DFT results

revM06 predicts that MgCd4S3TeSe (Pm) (remark: doubtful: it includes the strain energy of another functional's geometry) has an energy of mixing from MgCd4S3Se2 and MgCd4S3Te2 in the R3m structure of 0.834 meV/atom.